First-principles data

Formula; Symmetry; Method; Bulk modulus B_0 [GPa]
tetragonal PtPdAuGa intermetallic; No. 99; PBEsol; 195